Calculated properties

Calculations on the (100) surface plane of NbW4 (C2/m) (13.0 Å slab) with HSE06 yield a theoretical Eg of 0.0 eV.
Calculations on a neutral La vacancy (6-fold site) in La5B2N4O2 (P-1) (26-atom cell, from the pure elements) with LDA (remark: doubtful: it includes the strain energy of another functional's geometry) yield a formation enthalpy of 3.4 eV.